Q: What does DFT-HSE06 give for a (10-10)-oriented Y2Fe3Si surface (space group P6_3/mmc) (thickness t = 4.4 Å)?
A: The vacuum work function is 2.70 eV.

Task: estimate the DFT-PBEsol result for the (001) surface of MgAgBi (space group P4/nmm) (13.7 Å film) (remark: doubtful).
Answer: vacuum work function 3.73 eV

Q: What does DFT-HSE06 give for a (001)-oriented BaAsF surface (space group Cmcm) (thickness t = 4.3 Å) (remark: doubtful: this k-mesh is coarse for a metal)?
A: The vacuum work function is 3.59 eV.

Task: estimate the DFT-PBEsol result for a (10-10)-oriented Pd6Ge2As surface (space group P-62m) (thickness t = 17.8 Å).
Answer: vacuum work function 4.80 eV